Computed values

Task: estimate the PBEsol on r²SCAN+rVV10 geometries result for a shorted capacitor of wurtzite AlN (0001) between Pt(111) electrodes (8 cation planes thick, fcc Pt strained to fit the film, abrupt single-domain model, with 1 N removed and 1 O added for each outermost cation at its top interface, at the top electrode) (remark: the same calculation in r2SCAN+rVV10 missed its lab check; an electrode reconstructed; includes any change in the interface's bonding).
Answer: Φn(P away from electrode) − Φn(P toward electrode) 1.86 eV

Q: What does spin-polarized r²SCAN+rVV10 on geometries relaxed without spin give for a shorted capacitor of polar (Pca21) Hf0.5Zr0.5O2 (001) between CoAl(110) electrodes (8 cation planes thick, ordered alloy, CsCl-type CoAl strained to fit the film, abrupt single-domain model, polarization counted from cubic fluorite) (remark: the same calculation in r2SCAN+rVV10 missed its lab check; the electrode is strained by up to 6.9%; sensitive to spin; includes any change in the interface's bonding)?
A: The Φn(P away from electrode) − Φn(P toward electrode) is -1.28 eV.

Task: estimate the TASK on r²SCAN+rVV10 geometries result for a RuAl/HfO₂/RuAl capacitor (polar Pca2_1 (001) film, (110) electrodes, short-circuited) (film: 8 cation layers, single domain, electrodes: CsCl-type RuAl strained to film, interfaces: abrupt, polarization reference: cubic fluorite) (remark: the same calculation in r2SCAN+rVV10 missed its lab check; includes any change in the interface's bonding).
Answer: Φn(P away from electrode) − Φn(P toward electrode) -0.70 eV

Task: estimate the TASK on r²SCAN+rVV10 geometries result for the Ru/o-ZrO₂/Ru stack in short circuit ((111)-oriented Pca2_1 film, (0001)-oriented metal) (6 cation planes thick, hcp Ru strained to fit the film, abrupt single-domain model, polarization counted from cubic fluorite, with 1/2 O removed and 1/2 N added for each outermost cation at its top interface, at the top electrode) (remark: the same calculation in r2SCAN+rVV10 missed its lab check; includes any change in the interface's bonding).
Answer: Φn(P away from electrode) − Φn(P toward electrode) 0.11 eV